When an isolated pair of neutral Zr and Pb atoms (lowest electronic state found, spin-unrestricted) is calculated with scalar-relativistic r²SCAN, the number of spin-up minus spin-down electrons with the atoms 1.5 Å apart is 2, the number of spin-up minus spin-down electrons with the atoms 1.6 Å apart is 2, the number of spin-up minus spin-down electrons with the atoms 1.8 Å apart is 2, the number of spin-up minus spin-down electrons with the atoms 2 Å apart is 2, the number of spin-up minus spin-down electrons with the atoms 2.4 Å apart is 4 and the number of spin-up minus spin-down electrons with the atoms 2.6 Å apart is 4. When an isolated pair of neutral Cr and W atoms (lowest electronic state found, spin-unrestricted) is calculated with scalar-relativistic r²SCAN, the number of spin-up minus spin-down electrons with the atoms 1.4 Å apart is 0.00, the number of spin-up minus spin-down electrons with the atoms 1.5 Å apart is 0.00 and the number of spin-up minus spin-down electrons with the atoms 1.6 Å apart is 0.00.